Calculated properties

hydroxylated monoclinic ZrO2(-111), with 4.5 bridging OH per nm², carrying the product of O-H* + Mo(NtBu)2(NMe2)2 → O-Mo(NtBu)2(NMe2)* + HNMe2, reaction Mo(NtBu)2(NMe2)* + H2 → MoH(NtBu)2* + HNMe2, 1.33 nm² cell, gas at 10 Pa
functional: transition-state theory on ωB97M-V//r2SCAN+rVV10
remark: not checked against measurements
log10 of the net rate per site in s⁻¹, ignoring competing reactions (150 °C): -20.1
log10 of the net rate per site in s⁻¹, ignoring competing reactions (250 °C): -15.8
log10 of the net rate per site in s⁻¹, ignoring competing reactions (350 °C): -12.8
log10 of the net rate per site in s⁻¹, ignoring competing reactions (450 °C): -10.7